r²SCAN run on iron(III) selenide (space group Imm2) finished: bulk modulus B0 = 24 GPa
r²SCAN run on Sr2SiO4 (space group I4/mmm) finished: bulk modulus B0 = 141 GPa
GGA-PBEsol run on MnV2N3 (space group Amm2) finished: maximum local magnetic moment = 2.11 μ_B, Js = 0.00 T, absolute DOS spin polarization at EF = 0.00 %, ferromagnetic stabilization energy relative to the lowest competing magnetic order = -44 meV per magnetic atom
OFR2 run on L10 iron palladium finished: mean atomic volume = 13.4 Å³/atom
r2SCAN+U run on Cr2ThO4 (space group I4_1/a) finished: magnetic moment per atom = 0.00 μB per atom
r2SCAN+rVV10 run on Ag3BiCl7 (space group Cm), (100) surface (remark: may be polar) finished: specific surface energy = 0.16 J/m^2
r2SCAN+U run on MnScTiO5 (space group P2_1/c) finished: maximum local magnetic moment = 3.29 μ_B, Js = 0.00 T, ferromagnetic stabilization energy relative to the lowest competing magnetic order = -4 meV per magnetic atom
r²SCAN run on Zr3Ag2B4 (space group R-3m), plane: (0 0 1), along: 1 0 0 finished: theoretical shear strength of the (001) planes in the a direction = 1.8 GPa, critical shear strain γc at peak stress = 5 %